Calculated properties

PtZrS4 in P2/m, #10, -1% uniaxial deformation along [001]
functional: TASK
orientationally averaged effective hole mass (harmonic average): 0.684 m0